First-principles data

crystal  symmetry  system  theory  remark  result
HfVMo14  Cmmm  -  HSE06 hybrid DFT  -  density of states within about 0.4 eV of the Fermi level 0.428 states/eV per atom
monoclinic Ag3Zn3Al2 intermetallic  No. 12  neutral aluminum antisite on the silver site (14-fold site), 32-atom cell  HSE06 hybrid DFT  -  density of states within about 0.4 eV of the Fermi level 0.203 states/eV per atom
rhombohedral Ca2RhAl3 intermetallic  No. 166  strontium atom occupying a calcium lattice site, 1 in 8  r2SCAN+SOC  -  density of states within about 0.4 eV of the Fermi level 0.476 states/eV per atom
tetragonal ScTa3Ru4 intermetallic  No. 123  -  GGA-PBEsol  -  density of states within about 0.4 eV of the Fermi level 0.926 states/eV per atom
TiCu2Al  Fm-3m  As substituting for Al, 1 in 8  r2SCAN meta-GGA  -  density of states within about 0.4 eV of the Fermi level 0.451 states/eV per atom
monoclinic ZnCu4 intermetallic  No. 12  -  GGA-PBEsol  -  density of states within about 0.4 eV of the Fermi level 0.287 states/eV per atom
tetragonal Sr2Cu4GeAs3  No. 115  neutral copper vacancy (site 3 of 3), 30-atom cell  MS-B86bl  -  density of states within about 0.4 eV of the Fermi level 0.334 states/eV per atom
RuFeIr4  Pmmm  neutral Ru vacancy, 36-atom cell  GGA-PBEsol  -  density of states within about 0.4 eV of the Fermi level 1.056 states/eV per atom; spin polarisation near the Fermi level -2.47 %; net spin moment of the cell 11.5 μB; largest spin moment on one atom 2.254 μB
trigonal Pd6Ge2As  No. 157  -  GGA-PBEsol  -  density of states within about 0.4 eV of the Fermi level 0.242 states/eV per atom
HfZr3Se6  R3  -  r2SCAN meta-GGA  -  density of states within about 0.4 eV of the Fermi level 0.449 states/eV per atom; energy of mixing from Hf2Se3 and Zr2Se3 in the R-3 structure -1.990 meV/atom
Zr3AgZn2  P4/mmm  neutral Zn vacancy, 24-atom cell  r2SCAN+SOC  -  density of states within about 0.4 eV of the Fermi level 0.810 states/eV per atom
cubic MgScNiCu intermetallic  No. 216  hafnium atom occupying a scandium lattice site, 1 in 8  SG4  -  density of states within about 0.4 eV of the Fermi level 0.660 states/eV per atom
Sc6Ag5Bi  C2/m  -  GGA-PBEsol  -  density of states within about 0.4 eV of the Fermi level 1.020 states/eV per atom
tetragonal Ga6AlSn intermetallic  No. 123  neutral gallium vacancy (next to 4 Al and 8 Ga), 32-atom cell  GGA-PBEsol  doubtful  density of states within about 0.4 eV of the Fermi level 0.477 states/eV per atom
hexagonal Ti3SiN2  No. 194  neutral interstitial oxygen, 48-atom cell  r2SCAN+rVV10  -  density of states within about 0.4 eV of the Fermi level 0.365 states/eV per atom
hexagonal Zr3PdNiCuAl3  No. 174  -  r2SCAN meta-GGA  -  density of states within about 0.4 eV of the Fermi level 0.580 states/eV per atom
triclinic hafnium tantalum molybdenum carbide Hf2Ta5MoC6  No. 1  neutral hafnium vacancy (site 1 of 2), 28-atom cell  MS-B86bl  -  density of states within about 0.4 eV of the Fermi level 0.344 states/eV per atom
triclinic Hf3Ta2S2Se8  No. 1  iodine atom occupying a selenium lattice site (site 1 of 8), 1 in 16  MVS  -  density of states within about 0.4 eV of the Fermi level 0.206 states/eV per atom
Co2AlSi2  P-3m1  Sn substituting for Al, 1 in 9  WC  -  density of states within about 0.4 eV of the Fermi level 0.322 states/eV per atom
TiNb2WAl12  Cmm2  neutral Al vacancy (next to 8 Al, 3 Nb and 1 W), 48-atom cell  HSEsol  -  density of states within about 0.4 eV of the Fermi level 0.221 states/eV per atom
trigonal Sn3Ge7Si2  No. 156  bismuth atom occupying a tin lattice site (next to 1 Ge and 3 Sn), 1 in 9  OFR2  -  density of states within about 0.4 eV of the Fermi level 0.217 states/eV per atom
tetragonal Ta2Ru3Co3 intermetallic  No. 99  -  HSE06 hybrid DFT  -  density of states within about 0.4 eV of the Fermi level 0.625 states/eV per atom
hexagonal Zr3C2Si  No. 194  -  optPBE-vdW  -  density of states within about 0.4 eV of the Fermi level 0.297 states/eV per atom
cubic niobium oxide NbO  No. 221  phosphorus atom occupying an oxygen lattice site, 4.17% P  OFR2  -  density of states within about 0.4 eV of the Fermi level 0.389 states/eV per atom